Calculated properties

At the DFT-r2SCAN level, Ir12Zn7Al4Si (P-3m1) shows a mass per unit volume of 14.99 g/cc, a decomposition energy ΔEd (compound minus competing phases) of 6 meV atom⁻¹, a cohesive energy per atom of 5.37 eV per atom and a DOS(EF) of 0.22 per eV per atom.
At the DFT-r2SCAN level, Cs₁₀AgCu₄Nb₄SbTe₂₀ (C2) shows an atomic volume of 41 Å³ per atom.
At the DFT-r2SCAN level, the (001) Cu₂O surface (I4/mmm) (slab: large) shows an adsorption energy E_ads of H at the r2SCAN level of 0.55 eV and a hydrogen adsorption energy minus oxygen adsorption energy with the r2SCAN meta-GGA functional of -1.56 eV.
According to DFT-r2SCAN, the (221) surface of Pr3AsO6 (Cmc21) has a specific surface energy of 0.8 J/m².
According to r²SCAN0, Sr₃Y₈CrF₃₂ (Cm) has a mass per unit volume of 4.62 g/cc.
According to DFT-r2SCAN, CrIr₂ (Immm) has an E_f of -0.1 eV per atom.
At the r²SCAN+rVV10 level, the (010) AlRh₂S₄ surface (C2/m) shows a specific surface energy of 0.9 J/m².
According to derived from HSE06, and from the study of self-trapping (r²SCAN, with the carrier's self-interaction removed), Mg₂As₂O₇ (P2₁/c) has a calculated band-gap energy reduced by the depth of the small hole polaron level of 2.96 eV.